DFT results

Compound  Symmetry  Functional  Remark  Formation energy from the elements [eV atom⁻¹]
Zr<sub>6</sub>SiP<sub>2</sub>  P-62m  r²SCAN  -  -1.0
Pb<sub>5</sub>SnSe<sub>3</sub>S<sub>3</sub>  P4/mmm  r²SCAN  -  -0.6
HfS<sub>2</sub>  Pa-3  PET-MAD-S 1.6 (machine-learned potential)  doubtful: it includes the strain energy of another functional's geometry  -1.6
Ca<sub>2</sub>LaYAl<sub>4</sub>Si<sub>4</sub>  C2/m  SOGGA11  doubtful: it includes the strain energy of another functional's geometry  -0.6
Ti2Br5Cl  Amm2  HSE06+D3(BJ)  doubtful: a missing or small moment may come from starting with too little spin, or none  -1.6
Y<sub>2</sub>SnC  P6<sub>3</sub>/mmc  MS0  -  -0.6
Zr2Co2Sn  P4/mbm  GGA-PBEsol  -  -0.5
PtPdSb<sub>4</sub>  P4/mmm  TM  doubtful: it includes the strain energy of another functional's geometry  -0.3